Relaxed structures from a DFT study of the asymmetric 35.4° grain boundary (1 -4 1)/(-11 -4 5) (Σ27) in L12 Al3Li

They can include metastable forms and reference structures, such as a clean host or a free molecule. Learned potentials proposed many of the starting structures, and made any amorphous part.

A form of the boundary (285 Al and 95 Li atoms), relaxed in r2SCAN:
380
Lattice="13.2696 0 0.0158 -6.0317 15.3541 -0.0048 -0.0005 -4.4998 30.8015" pbc="T T T"
Al -3.016 7.677 0
Al -0.567 12.803 -0.001
Li -0.611 1.856 0.482
Al 0.597 4.414 0.464
Li 1.8 6.975 0.465
Al 3.01 9.524 0.488
Li 4.22 12.09 0.489
Al 5.426 14.651 0.485
Al 4.224 1.134 0.908
Al 5.43 3.697 0.919
Al 6.635 6.253 0.927
Al 7.838 8.811 0.939
Al -4.216 11.37 0.926
Al -3.013 13.931 0.923
Li 9.048 0.428 1.446
Al 10.252 2.984 1.434
Li -1.81 5.547 1.436
Al -0.602 8.117 1.449
Li 0.603 10.66 1.436
Al 1.804 13.212 1.45
Al 1.801 2.283 1.859
Al 3.013 4.854 1.853
Al 4.21 7.397 1.884
Al 5.417 9.95 1.898
Al 6.626 12.522 1.885
Al -5.43 15.075 1.872
Al 6.644 1.534 2.32
Li 7.864 4.119 2.314
Li -3.013 9.224 2.336
Al -1.788 11.794 2.317
Li -0.597 14.345 2.343
Al 9.049 6.674 2.357
Al 0.6 5.992 2.84
Al 11.451 0.854 2.854
Al -0.616 3.418 2.854
Al 1.817 8.534 2.862
Al 3.014 11.092 2.854
Al 4.21 13.666 2.859
Li 4.212 2.7 3.226
Li -4.251 12.954 3.236
Al 3.018 0.161 3.29
Al 5.409 5.27 3.272
Li 6.626 7.818 3.287
Al 7.819 10.37 3.288
Al 9.044 1.986 3.832
Al 10.226 4.539 3.802
Al -1.828 7.115 3.798
Al -0.608 9.683 3.822
Al 0.585 12.195 3.825
Al 1.79 14.791 3.797
Li 0.628 1.272 4.195
Al 1.856 3.867 4.175
Li 5.439 11.557 4.215
Li 3.004 6.423 4.26
Al 4.259 8.942 4.302
Al 6.611 14.106 4.285
Al 6.644 3.13 4.521
Al -3.033 10.818 4.548
Al 5.404 0.59 4.638
Al 7.811 5.654 4.645
Al -1.846 13.35 4.609
Al 9.028 8.258 4.673
Al 11.432 2.392 5.21
Li -0.634 5.04 5.171
Li 1.827 10.038 5.224
Al 3.014 12.7 5.227
Li 10.216 -0.086 5.292
Al 0.58 7.548 5.271
Al 4.211 4.25 5.561
Al 5.452 6.802 5.634
Al 7.805 11.994 5.584
Al -4.208 14.507 5.587
Al 3.108 1.721 5.705
Al 6.741 9.379 5.712
Al 10.088 6.151 6.134
Li 0.414 13.825 6.068
Al 7.664 0.955 6.194
Li -1.893 8.642 6.17
Al 0.631 2.898 6.324
Al -0.914 11.302 6.377
Li 8.89 3.531 6.456
Al 4.35 10.593 6.461
Al 1.773 5.424 6.589
Al -0.393 0.3 6.67
Al 3.068 7.866 6.732
Al 5.378 13.251 6.714
Al 6.171 3.143 7.076
Al -3.605 10.709 7.08
Al 7.338 5.944 7.35
Al 1.557 11.721 7.339
Al -2.248 13.716 7.272
Al 5.1 0.653 7.445
Al -1.835 3.911 7.449
Al 8.679 8.276 7.47
Al 0.485 9.073 7.648
Al -0.669 6.503 7.7
Al 2.807 14.161 7.668
Li 4.498 5.515 7.954
Li 6.496 11.153 8.022
Al -4.858 13.168 7.978
Li 10.594 1.006 8.139
Li 2.261 0.652 8.177
Li 5.826 8.313 8.216
Al 2.531 3.46 8.269
Al 2.987 9.86 8.52
Al -0.011 2.324 8.718
Li 9.822 5.838 8.782
Li 0.048 13.494 8.82
Li 7.524 1.177 9.063
Li -2.22 8.924 9.139
Al -2.3 11.807 9.107
Al 7.373 4.079 9.203
Al 4.871 2.684 9.301
Al 1.433 5.863 9.346
Li 8.62 10.385 9.412
Al -0.113 -0.218 9.47
Al 4.853 13.652 9.47
Al 3.585 7.495 9.632
Al 9.793 3.124 9.815
Al 0.141 10.781 9.807
Al 2.428 12.308 9.804
Al -1.103 4.705 9.876
Al 8.332 7.795 10.175
Li 2.453 -1.301 10.332
Al 4.931 0.181 10.267
Al 6.04 6.314 10.296
Al 7.235 12.534 10.48
Al 3.647 4.823 10.601
Li 4.845 11.041 10.61
Li 0.065 8.077 10.693
Al 1.223 3.453 10.793
Al 9.68 0.484 10.891
Al -1.244 1.95 10.99
Al 2.422 9.65 11.036
Al 7.287 -0.895 11.161
Al -2.442 6.705 11.203
Al -1.148 12.941 11.319
Li 8.461 5.224 11.371
Al 6.042 3.765 11.528
Al -3.554 11.508 11.535
Al 7.242 9.948 11.618
Li 3.615 2.252 11.694
Al 1.189 0.818 11.761
Al 4.877 8.489 11.836
Li 12.041 -0.676 11.948
Al 2.384 7.019 12
Al 0.046 5.591 12.139
Al 3.655 13.258 12.071
Al 10.83 4.096 12.266
Al -1.152 10.304 12.322
Li 1.225 11.824 12.273
Al 8.454 2.601 12.353
Li -3.605 8.885 12.481
Al 6.062 1.178 12.575
Al 3.622 -0.297 12.704
Al 7.249 7.344 12.701
Al 1.205 -1.781 12.861
Li 4.844 5.897 12.904
Al 6.042 12.101 13.032
Al 2.427 4.432 13.09
Al 3.651 10.646 13.216
Li -0.009 2.972 13.259
Al 10.826 1.467 13.393
Al -1.202 7.738 13.448
Al 1.191 9.166 13.397
Li 8.471 0.02 13.521
Al 6.059 -1.417 13.659
Al 9.68 6.243 13.667
Al 7.279 4.761 13.843
Li -2.389 12.471 13.83
Al 4.843 3.287 14.003
Al -4.82 10.988 13.973
Al 2.41 1.814 14.157
Li 6.073 9.506 14.158
Al 0.001 0.35 14.285
Al 3.644 8.048 14.309
Al 10.873 -1.113 14.466
Li 1.208 6.576 14.487
Al -1.205 5.118 14.615
Al 2.427 12.778 14.62
Al 0.005 11.319 14.747
Li 9.664 3.618 14.792
Al 7.277 2.153 14.91
Al -2.385 9.855 14.881
Li 4.846 0.68 15.082
Al 8.484 8.376 15.058
Al 2.422 -0.785 15.245
Al 6.066 6.894 15.219
Li 0.018 -2.248 15.401
Al 3.637 5.43 15.401
Al 1.208 3.965 15.583
Al 4.852 11.644 15.557
Al -1.21 2.483 15.744
Li 2.428 10.179 15.72
Al 9.659 1.004 15.922
Al -0.003 8.706 15.892
Li -2.39 7.241 16.011
Al 7.269 -0.46 16.056
Al 4.847 -1.919 16.182
Al 8.479 5.741 16.187
Li 6.066 4.283 16.315
Al -3.599 11.972 16.336
Al 3.63 2.811 16.493
Al 7.273 10.509 16.517
Li 1.201 1.353 16.644
Al 4.864 9.045 16.645
Al 12.094 -0.129 16.829
Al 2.431 7.573 16.799
Li 9.663 -1.612 16.972
Al -0.005 6.098 16.96
Al -2.406 4.616 17.135
Al 1.215 12.276 17.143
Li -1.197 10.839 17.282
Al 6.083 1.693 17.405
Al 8.476 3.121 17.355
Al -3.552 9.392 17.409
Li 7.284 7.887 17.543
Al 3.623 0.213 17.586
Al 4.847 6.427 17.713
Al 1.232 -1.242 17.77
Li 2.43 4.962 17.899
Al 6.069 12.64 17.942
Al 0.025 3.515 18.102
Al 3.652 11.156 18.099
Al 1.212 9.681 18.228
Li 10.879 1.974 18.321
Al -1.18 8.258 18.449
Li 6.049 -0.965 18.529
Al 8.426 0.555 18.48
Al -3.556 6.763 18.536
Al 3.619 -2.399 18.731
Al 7.228 5.268 18.663
Al 4.89 3.84 18.802
Li -4.767 11.535 18.854
Al 2.397 2.37 18.966
Al 6.085 10.041 19.041
Li 3.659 8.607 19.109
Al 0.032 0.911 19.185
Al 10.828 -0.649 19.267
Al 1.232 7.094 19.275
Li -1.187 5.635 19.431
Al 8.422 -2.082 19.483
Al 9.716 4.154 19.6
Al -0.013 11.754 19.641
Al 4.852 1.209 19.766
Al 8.518 8.909 19.813
Al -2.406 10.375 19.911
Al 6.052 7.406 20.009
Li 7.209 2.782 20.109
Li 2.429 -0.182 20.192
Al 3.627 6.036 20.201
Al 0.039 -1.675 20.323
Al 1.234 4.545 20.507
Al 2.343 10.678 20.535
Li 4.821 12.16 20.47
Al -1.058 3.064 20.628
Al 8.377 6.154 20.926
Al 4.846 -1.449 20.998
Al 7.133 0.078 20.995
Al -2.519 7.735 20.987
Al 3.689 3.364 21.17
Al 2.421 -2.793 21.332
Al 7.387 11.077 21.332
Li -1.346 0.474 21.39
Al 5.841 4.996 21.456
Al 2.403 8.175 21.501
Al -0.099 6.78 21.599
Al 9.574 -0.948 21.695
Li 9.494 1.935 21.663
Li -0.25 9.682 21.74
Li 7.226 -2.635 21.982
Li -2.548 5.022 22.02
Al 7.285 8.535 22.085
Al 4.287 0.999 22.283
Al 4.743 7.399 22.533
Li 1.448 2.546 22.586
Li 5.013 10.207 22.626
Li -3.32 9.853 22.663
Al 12.132 -2.309 22.824
Li 0.778 -0.294 22.781
Li 2.776 5.344 22.848
Al 4.467 -3.302 23.135
Al 7.943 4.356 23.102
Al 6.789 1.786 23.154
Al -1.405 2.583 23.332
Al 9.109 6.948 23.353
Al 2.174 10.206 23.357
Al 9.522 -2.857 23.531
Al 5.717 -0.862 23.463
Al -0.064 4.915 23.452
Al 10.879 0.15 23.723
Al 1.103 7.716 23.726
Al 1.896 -2.392 24.088
Al 4.206 2.993 24.07
Al 7.667 10.559 24.132
Al 5.501 5.435 24.213
Al 2.924 0.266 24.341
Li -1.616 7.328 24.346
Al 8.188 -0.443 24.425
Al 6.643 7.961 24.479
Li 9.167 2.217 24.632
Al -0.39 9.904 24.608
Li 6.86 -2.966 24.734
Al -2.814 4.708 24.668
Al 0.533 1.48 25.091
Al 4.166 9.138 25.097
Al 11.482 -3.648 25.216
Al -0.531 -1.135 25.218
Al 1.822 4.057 25.168
Al 3.063 6.609 25.241
Al 6.694 3.311 25.532
Li -2.942 10.945 25.511
Al 4.26 -1.841 25.575
Li 5.447 0.821 25.578
Li 7.908 5.819 25.631
Al -4.158 8.467 25.592
Al -1.754 2.601 26.129
Al 9.12 -2.491 26.193
Al -0.537 5.205 26.157
Al 1.87 10.269 26.164
Al 10.307 0.041 26.254
Al 0.63 7.729 26.282
Al 0.663 -3.247 26.517
Al 3.015 1.917 26.501
Li 4.27 4.436 26.542
Li 1.835 -0.698 26.587
Al 5.419 6.992 26.627
Li 6.646 9.587 26.607
Al 5.484 -3.932 27.006
Al 6.689 -1.336 26.977
Al 7.882 1.176 26.98
Al 9.102 3.744 27.004
Al -2.952 6.32 27
Al -1.77 8.873 26.97
Al -0.545 0.489 27.514
Li 0.648 3.041 27.515
Al 1.866 5.589 27.53
Al 4.256 10.698 27.512
Li 11.525 -2.095 27.567
Li 3.062 8.159 27.576
Al 3.064 -2.807 27.943
Al 4.26 -0.233 27.948
Al 5.457 2.325 27.941
Al 7.89 7.441 27.948
Al -4.177 10.005 27.948
Al 6.674 4.867 27.962
Al -1.775 4.185 28.446
Li 7.871 -3.486 28.459
Al 9.062 -0.935 28.485
Li 10.287 1.635 28.466
Li -0.59 6.74 28.488
Al 0.63 9.325 28.482
Al 12.704 -4.216 28.931
Al 0.648 -1.663 28.917
Al 1.857 0.909 28.904
Al 3.064 3.462 28.918
Al 4.262 6.005 28.949
Al 5.473 8.577 28.943
Al 5.47 -2.353 29.353
Li 6.671 0.199 29.367
Al 7.876 2.742 29.354
Li 9.084 5.312 29.366
Al -2.978 7.875 29.369
Li -1.774 10.431 29.357
Al 10.288 -3.072 29.88
Al 11.49 -0.511 29.876
Al -0.564 2.048 29.863
Al 0.639 4.606 29.875
Al 1.844 7.162 29.883
Al 3.05 9.725 29.894
Al 1.848 -3.792 30.317
Li 3.054 -1.231 30.313
Al 4.264 1.335 30.314
Li 5.474 3.884 30.337
Al 6.677 6.445 30.338
Li 7.886 9.003 30.32
Al 6.634 -4.5 30.802
Al 7.841 -1.944 30.803
Al 9.048 0.626 30.807
Al -1.774 5.733 30.797

A form of the boundary (285 Al and 95 Li atoms), relaxed in r2SCAN:
380
Lattice="13.2696 0 0.0069 -6.0317 15.3541 -0.0025 0.0179 -4.6722 30.7677" pbc="T T T"
Al 7.839 2.557 0.008
Al 9.047 5.129 0.01
Al -3.016 7.677 0
Li -0.611 1.858 0.479
Al 0.598 4.414 0.459
Li 1.799 6.971 0.459
Al 3.014 9.52 0.486
Li 4.22 12.087 0.492
Al 5.427 14.65 0.485
Al 4.222 1.136 0.907
Al 5.428 3.7 0.928
Al 6.633 6.259 0.936
Al 7.839 8.812 0.944
Al -4.217 11.367 0.926
Al -3.012 13.929 0.92
Li 9.044 0.431 1.446
Al 10.251 2.987 1.43
Li -1.811 5.545 1.434
Al -0.599 8.112 1.438
Li 0.606 10.656 1.422
Al 1.804 13.21 1.444
Al 0.603 -0.279 1.869
Al 1.8 2.286 1.859
Al 3.013 4.853 1.852
Al 4.212 7.399 1.89
Al 5.422 9.952 1.905
Al 6.627 12.521 1.888
Al 6.636 1.538 2.322
Li 7.859 4.126 2.319
Li -3.012 9.219 2.331
Al -1.785 11.79 2.306
Li -0.601 14.346 2.337
Al 9.044 6.674 2.363
Al 11.449 0.858 2.848
Al 0.601 5.988 2.837
Al 1.816 8.532 2.848
Al -0.616 3.42 2.85
Al 3.015 11.089 2.856
Al 4.209 13.668 2.854
Li 4.206 2.699 3.231
Li -4.246 12.953 3.229
Al 3.016 0.16 3.292
Al 5.407 5.277 3.285
Li 6.63 7.827 3.305
Al 7.82 10.369 3.297
Al 7.813 -0.562 3.786
Al 9.035 1.993 3.827
Al 10.217 4.542 3.803
Al -1.83 7.109 3.79
Al -0.604 9.669 3.801
Al 0.573 12.19 3.801
Li 0.635 1.273 4.193
Al 1.855 3.873 4.178
Li 5.433 11.561 4.228
Li 3.009 6.428 4.257
Al 4.273 8.956 4.322
Al 6.618 14.109 4.278
Al 6.638 3.136 4.525
Al -3.02 10.808 4.534
Al 5.398 0.582 4.642
Al -1.842 13.34 4.599
Al 7.801 5.663 4.673
Al 9.031 8.26 4.686
Al 11.431 2.395 5.189
Li -0.631 5.044 5.173
Li 1.795 10.035 5.196
Al 2.992 12.704 5.209
Li 10.186 -0.061 5.265
Al 0.584 7.539 5.26
Al 4.202 4.258 5.567
Al 7.83 11.999 5.58
Al -4.198 14.5 5.602
Al 3.109 1.725 5.727
Al 5.458 6.826 5.665
Al 6.77 9.423 5.794
Al 10.101 6.124 6.133
Li 0.426 13.805 6.057
Al 7.661 0.945 6.192
Li -1.882 8.606 6.154
Al 0.62 2.914 6.317
Al -0.929 11.283 6.38
Li 8.877 3.519 6.465
Al 4.285 10.616 6.487
Al -0.382 0.316 6.639
Al 1.781 5.442 6.626
Al 3.059 7.901 6.663
Al 5.308 13.332 6.675
Al -3.614 10.621 7.049
Al 6.151 3.125 7.074
Al 1.56 11.688 7.323
Al -2.209 13.703 7.259
Al 5.122 0.626 7.441
Al -1.837 3.875 7.437
Al 7.29 5.934 7.409
Al 8.737 8.18 7.477
Al 0.429 9.056 7.627
Al -0.665 6.467 7.724
Al 2.779 14.146 7.681
Li 4.481 5.501 7.95
Al 6.407 11.325 7.982
Al -4.766 13.116 7.978
Li 2.315 0.624 8.243
Li 10.618 0.923 8.153
Al 2.536 3.421 8.24
Li 5.92 8.463 8.388
Al 2.894 9.791 8.518
Al -0.02 2.248 8.688
Li 9.82 5.752 8.775
Li 0.054 13.431 8.816
Li 7.522 1.124 9.074
Al -2.327 11.761 9.06
Al 7.384 4.009 9.202
Li -2.236 8.888 9.171
Al 4.862 2.627 9.297
Li 8.506 10.298 9.343
Al -0.106 -0.316 9.424
Al 1.394 5.765 9.403
Al 4.845 13.565 9.454
Li 3.562 7.441 9.584
Al 9.794 3.046 9.808
Al 0.134 10.724 9.806
Al 2.425 12.252 9.796
Al -1.11 4.62 9.87
Al 8.372 7.71 10.188
Li 2.449 -1.383 10.345
Al 4.921 0.108 10.251
Al 6.067 6.233 10.29
Li 4.87 10.9 10.518
Al 7.227 12.434 10.464
Al 3.649 4.778 10.578
Li 0.081 8.007 10.662
Al 1.226 3.341 10.77
Al 9.67 0.403 10.885
Al -1.241 1.861 10.962
Al 2.447 9.566 11.04
Al 7.28 -0.97 11.155
Al -2.437 6.629 11.191
Al -1.161 12.855 11.298
Li 8.461 5.145 11.37
Al 6.043 3.695 11.522
Al -3.573 11.401 11.488
Al 7.253 9.842 11.641
Al 1.19 0.721 11.737
Li 3.617 2.183 11.682
Al 4.877 8.388 11.804
Li 12.045 -0.758 11.926
Al 2.389 6.933 11.938
Al 0.04 5.502 12.13
Al 3.658 13.166 12.053
Al 8.449 2.519 12.338
Al 10.835 4.012 12.252
Al -1.162 10.215 12.299
Li 1.221 11.735 12.253
Li -3.596 8.791 12.499
Al 6.059 1.101 12.559
Al 3.624 -0.379 12.694
Al 7.254 7.249 12.702
Al 1.211 -1.868 12.851
Li 4.841 5.816 12.893
Al 6.039 12.009 13.002
Al 2.431 4.357 13.062
Li -0.008 2.878 13.234
Al 3.659 10.566 13.203
Al 10.828 1.381 13.369
Al -1.198 7.65 13.431
Al 1.187 9.077 13.376
Li 8.47 -0.065 13.509
Al 6.06 -1.504 13.648
Al 9.679 6.154 13.656
Al 7.277 4.671 13.84
Li -2.386 12.378 13.805
Al 4.842 3.204 13.998
Al -4.821 10.896 13.959
Al 2.414 1.731 14.139
Li 6.064 9.407 14.145
Al 0.004 0.265 14.268
Al 3.642 7.955 14.286
Li 1.215 6.494 14.445
Al 10.878 -1.201 14.45
Al -1.203 5.031 14.594
Al 2.434 12.688 14.602
Al 0.008 11.226 14.727
Li 9.664 3.53 14.774
Al 7.273 2.066 14.898
Al -2.387 9.768 14.868
Li 4.845 0.596 15.063
Al 8.478 8.284 15.051
Al 2.417 -0.872 15.225
Al 6.063 6.8 15.218
Li 0.017 -2.335 15.384
Al 3.636 5.342 15.384
Al 4.855 11.555 15.542
Al 1.209 3.884 15.55
Al -1.206 2.399 15.717
Li 2.427 10.087 15.705
Al 9.659 0.916 15.899
Al -0.002 8.617 15.87
Al 7.264 -0.543 16.04
Li -2.393 7.153 15.993
Al 4.838 -2.005 16.166
Al 8.475 5.652 16.174
Li 6.057 4.189 16.323
Al -3.606 11.884 16.317
Al 3.63 2.728 16.482
Al 7.267 10.418 16.499
Li 1.208 1.276 16.623
Al 4.858 8.952 16.629
Al 12.093 -0.213 16.809
Al 2.43 7.479 16.77
Al -0.005 6.012 16.928
Li 9.658 -1.695 16.963
Al -2.408 4.53 17.112
Al 1.212 12.187 17.12
Al 8.47 3.033 17.337
Li -1.199 10.748 17.259
Al 6.085 1.606 17.392
Al -3.557 9.302 17.399
Li 7.28 7.805 17.534
Al 3.613 0.117 17.565
Al 4.841 6.326 17.705
Al 1.233 -1.326 17.765
Li 2.431 4.867 17.875
Al 6.061 12.551 17.917
Al 0.018 3.434 18.065
Al 3.648 11.062 18.073
Al 1.213 9.583 18.209
Li 10.868 1.892 18.269
Al -1.177 8.164 18.43
Li 6.051 -1.052 18.515
Al 8.434 0.468 18.469
Al -3.563 6.671 18.516
Al 7.232 5.181 18.638
Al 3.614 -2.483 18.715
Al 4.883 3.75 18.83
Li -4.773 11.441 18.842
Al 2.395 2.296 18.964
Al 6.082 9.962 19.031
Al 0.019 0.841 19.127
Li 3.655 8.5 19.086
Al 1.229 6.988 19.246
Al 10.845 -0.718 19.28
Li -1.189 5.538 19.398
Al 8.433 -2.172 19.47
Al 9.709 4.054 19.577
Al -0.009 11.653 19.613
Al 4.825 1.117 19.728
Al 8.513 8.822 19.806
Al -2.398 10.28 19.883
Al 6.046 7.342 19.998
Li 7.191 2.676 20.106
Al 3.623 5.905 20.19
Al 0.045 -1.75 20.304
Li 2.402 -0.217 20.25
Li 4.823 12.066 20.423
Al 1.205 4.45 20.478
Al 2.351 10.575 20.516
Al -1.101 2.973 20.58
Al 8.382 6.063 20.898
Al 4.847 -1.569 20.972
Al 7.138 -0.041 20.962
Al -2.522 7.637 20.96
Li 3.71 3.242 21.184
Al 2.427 -2.882 21.313
Al 7.378 10.999 21.344
Li -1.234 0.385 21.425
Al 5.878 4.918 21.364
Al 2.41 8.057 21.471
Li 9.508 1.795 21.597
Al -0.112 6.674 21.566
Al 9.599 -1.077 21.707
Li -0.25 9.56 21.694
Li 7.218 -2.748 21.952
Li -2.548 4.931 21.993
Al 7.292 8.435 22.08
Al 4.378 0.892 22.25
Li 1.352 2.22 22.38
Al 4.736 7.262 22.528
Li 4.957 10.059 22.525
Li -3.346 9.76 22.615
Al 12.038 -2.433 22.79
Al 0.865 -0.642 22.785
Li 2.79 5.183 22.818
Al 7.937 4.216 23.043
Al 4.492 -3.463 23.087
Al 6.842 1.628 23.141
Al -1.465 2.503 23.291
Al 9.109 6.808 23.33
Al 2.15 10.058 23.327
Al 5.712 -1.004 23.445
Al -0.018 4.749 23.359
Al 9.481 -3.02 23.509
Al 10.885 0.063 23.719
Al 1.121 7.558 23.694
Al 1.964 -2.649 24.093
Al 4.213 2.782 24.105
Al 5.49 5.241 24.142
Al 7.654 10.367 24.129
Al 2.987 0.067 24.281
Li -1.605 7.164 24.303
Al 8.201 -0.6 24.388
Al 6.652 7.769 24.451
Li 9.154 2.077 24.614
Al -2.829 4.559 24.635
Al -0.389 9.738 24.576
Li 6.846 -3.122 24.711
Al 0.502 1.26 24.974
Al 4.163 8.959 25.041
Al 1.814 3.857 25.103
Al 11.47 -3.817 25.166
Al -0.558 -1.316 25.188
Al 3.07 6.425 25.201
Al 6.687 3.144 25.508
Li -2.914 10.745 25.503
Al 4.28 -2.021 25.559
Li 5.477 0.648 25.572
Li 7.903 5.639 25.595
Al -4.159 8.289 25.579
Al -1.759 2.423 26.082
Al -0.53 5.02 26.095
Al 1.874 10.101 26.126
Al 9.114 -2.657 26.169
Al 10.292 -0.125 26.234
Al 0.634 7.547 26.243
Al 2.999 1.728 26.446
Al 0.654 -3.426 26.49
Li 1.839 -0.878 26.54
Li 4.263 4.255 26.51
Al 5.417 6.81 26.59
Li 6.637 9.411 26.575
Al -1.763 8.69 26.941
Al 6.699 -1.507 26.966
Al 7.876 1.014 26.967
Al 9.102 3.574 26.978
Al -2.945 6.141 26.965
Al -0.541 11.245 26.982
Li 11.518 -2.269 27.539
Al -0.548 0.314 27.471
Li 0.642 2.856 27.463
Al 1.865 5.406 27.483
Li 3.066 7.984 27.537
Al 4.256 10.523 27.476
Al 3.063 -2.985 27.914
Al 4.257 -0.405 27.912
Al 5.456 2.152 27.92
Al 6.671 4.695 27.931
Al 7.888 7.263 27.918
Al -4.177 9.825 27.92
Li 7.872 -3.663 28.431
Li 10.284 1.465 28.437
Al -1.772 4.009 28.405
Li -0.587 6.557 28.449
Al 0.636 9.146 28.446
Al 9.057 -1.107 28.462
Al 0.644 -1.837 28.88
Al 1.849 0.731 28.863
Al 3.06 3.284 28.878
Al 4.259 5.83 28.916
Al 5.472 8.397 28.908
Al 6.669 10.962 28.899
Al 5.468 -2.527 29.324
Li 6.666 0.027 29.346
Al 7.871 2.571 29.33
Li 9.083 5.138 29.334
Al -2.979 7.696 29.337
Li -1.772 10.252 29.322
Al 10.284 -3.246 29.848
Al 11.489 -0.684 29.842
Al -0.567 1.871 29.824
Al 0.639 4.425 29.832
Al 1.844 6.984 29.84
Al 3.05 9.547 29.86
Al 1.845 -3.967 30.283
Li 3.052 -1.404 30.276
Al 4.258 1.163 30.282
Li 5.473 3.712 30.309
Al 6.674 6.269 30.309
Li 7.883 8.825 30.289
Al 6.653 -4.672 30.768
Al -1.775 5.554 30.757
Al -0.567 8.126 30.76
